When tetragonal Zr₂TiPt₄Sb₄ (I4̄2m, #121) is calculated with r2SCAN, the hole effective mass m_h* in the (001) plane is 0.33 mₑ.

We ran HSE06 on rhombohedral Cs₂UNb₃O₁₂ (R3̄m, #166) and found that its max. abs. magnetic moment per O atom (within atomic spheres) is 0.13 Bohr magnetons.

We ran r²SCAN+rVV10 on hexagonal Y₆AuTe₂ (P6̄2m, #189) and found that its total spin magnetic moment with spin-orbit coupling is 1.53 μB per formula unit.

When orthorhombic Zr₆CI₁₄ (Cmce, #64) is calculated with r²SCAN+rVV10 shifted to the HSE06 gap, the static refractive index n(0) is 2.72, the high-frequency dielectric constant is 7.39, the index of refraction n for 589 nm light is 3.57, the birefringence Δn at long wavelengths is 0.066, the optical anisotropy Δn (589 nm) is 0.536 and the direct absorption onset at α = 1 μm⁻¹ is 1.47 eV.

We ran r2SCAN on rhombohedral PdPt₄Zn₂ (R3̄m, #166) and found that its Pd 4d orbital occupancy per atom is 9.4, its palladium 4d band centre (filled states only, Fermi level at zero) is -2.31 eV, its Pt 5d orbital occupancy per atom is 9.1, its platinum 5d band centre (filled states only, Fermi level at zero) is -3.32 eV, its Zn 3d orbital occupancy per atom is 10 and its zinc 3d band centre (filled states only, Fermi level at zero) is -7.50 eV.

We ran r2SCAN on monoclinic Ti₃CTe₃ (P2₁/m, #11) and found that its unscreened plasma energy of the conduction electrons is 2.10 eV, its minimum Drude plasma frequency over polarization directions is 0.44 eV, its energy of the lowest plasmon mode is 18.45 eV, its opaque-surface solar absorptance α_sol is 54 %, its luminous transmittance of a 10 nm thick film is 36 % and its energy width ΔE of the hyperbolic window is 0.34 eV.

When cubic CuCr₅Se₈ (F4̄3m, #216) is calculated with r2SCAN, the net magnetization is 1.1 μ_B/atom.

We ran r²SCAN+rVV10 shifted to the HSE06 gap on monoclinic K₂ZrBr₂Cl₄ (C2/m, #12) and found that its direct absorption onset at α = 1 μm⁻¹ is 4.52 eV, its computed energy difference ΔE (absorption onset minus band gap) is 0.02 eV, its direct absorption onset at α = 10 μm⁻¹ is 4.61 eV, its direct absorption coefficient at 589 nm is 0.00 per μm and its ideal solar conversion efficiency of a 0.5 micron thick PV cell without phonon-assisted absorption is 0.0 %.

When rhombohedral magnesium hexafluorogermanate (R3̄, #148) is calculated with r2SCAN, the electric field gradient (EFG) V_zz at magnesium nuclei is -0.133 ×10²¹ V/m², the Mg quadrupolar asymmetry parameter η_Q is 0.00, the abs(C_Q) for Mg is 0.640 MHz, the maximum magnesium nuclear quadrupole resonance (NQR) frequency is 0.192 MHz, the electric field gradient (EFG) V_zz at germanium nuclei is -0.30 ×10²¹ V/m² and the Ge quadrupolar asymmetry parameter η_Q is 0.00.

When monoclinic CaNi₃P₂ (C2/m, #12) is calculated with r2SCAN, the spectral reflectance R(λ) at 450 nm is 42 %, the spectral reflectance R(λ) at 550 nm is 48 %, the spectral reflectance R(λ) at 633 nm is 52 % and the spectral reflectance R(λ) at 650 nm is 53 %.

We ran r²SCAN shifted to the HSE06 gap on MgCr2HfS6 (R3) and found that its computed energy difference ΔE (absorption onset minus band gap) is 0.36 eV, its direct absorption onset at α = 10 μm⁻¹ is 2.09 eV, its direct absorption coefficient at 589 nm is 11 per μm and its ideal solar conversion efficiency of a 0.5 micron thick PV cell without phonon-assisted absorption is 20.1 %.

We ran r2SCAN on monoclinic Zr₃Fe₂Pd₂As₄ (Pm, #6) and found that its net magnetization is 0.4 μ_B/atom.

We ran r2SCAN on Nb4CuGaC2 (P-6m2) and found that its Nb-4d N(E_F) per eV per Nb atom is 0.69, its Cu-3d N(E_F) per eV per Cu atom is 0.20, its Ga-4s N(E_F) per eV per Ga atom is 0.005, its Ga-4p N(E_F) per eV per Ga atom is 0.070 and its C-2p N(E_F) per eV per C atom is 0.044.

We ran r2SCAN on tetragonal ScGa₂Sn (P4/mmm, #123) and found that its average atomic basin volume of scandium from Bader analysis is 12.0 Å³, its average atomic basin volume of gallium from Bader analysis is 20.4 Å³ and its average atomic basin volume of tin from Bader analysis is 25.1 Å³.

We ran r²SCAN shifted to the HSE06 gap on orthorhombic InNb₂F₁₁ (Ibam, #72) and found that its n_a(589 nm) is 1.63, its refractive index along the b axis at 589 nm is 1.71 and its index of refraction for c-polarized light (589 nm) is 1.72.

We ran r2SCAN on orthorhombic Fe₃Rh₁₃ (Amm2, #38) and found that its Fe 3d orbital occupancy per atom is 6.4, its iron 3d band centre (filled states only, Fermi level at zero) is -3.65 eV, its Rh 4d orbital occupancy per atom is 8.2 and its rhodium 4d band centre (filled states only, Fermi level at zero) is -3.01 eV.

When monoclinic NiTi₂S₄ (C2/m, #12) is calculated with r2SCAN, the g(E_F) is 0.32 per eV per atom.

We ran r2SCAN on BaCu5ZnP2 (P4/mmm) and found that its real part of the dielectric function at 633 nm is 0.60 and its ε_2 at 633 nm is 15.

When orthorhombic CaBiGaB₂O₇ (Cmm2, #35) is calculated with r²SCAN with spin–orbit coupling, the valence-band spin splitting is 0.00 meV, the spin-orbit-induced spin splitting in the conduction band is 29 meV and the conduction-band spin-splitting coefficient α is 0.29 eV Å.

When SrCeCuSe2S (Cmcm) is calculated with r²SCAN+rVV10, the volume per atom is 24 Å3/atom.

We ran r2SCAN on rhombohedral Ti₂Se₃ (R3̄, #148) and found that its logarithmic volume derivative of the magnetic moment is 9.03 and its bulk modulus under hydrostatic loading is 59.1 GPa.

We ran r²SCAN+rVV10 on orthorhombic Ba₅As₂OS (Cmc2₁, #36) and found that its minimum barium–oxygen bond distance d_min is 2.47 Å, its minimum barium–sulfur bond distance d_min is 3.05 Å and its minimum barium–arsenic bond distance d_min is 3.35 Å.

When YRu2GeP (I4mm) is calculated with r2SCAN, the plasma frequency is 4.70 eV, the root mean square (RMS) electron velocity on the Fermi surface is 6.58 ×10⁵ m/s, the figure of merit ρ_0λ is 14.9 ×10⁻¹⁶ Ω m², the lowest Drude plasma frequency is 3.95 eV, the maximum plasma frequency is 5.92 eV and the resistivity scaling figure of merit ρλ for the best axis is 9.56 ×10⁻¹⁶ Ω m².

When tetragonal YFePd₆ (P4/mmm, #123) is calculated with r2SCAN, the logarithmic volume derivative of the magnetic moment is 0.06 and the bulk modulus under hydrostatic loading is 156 GPa.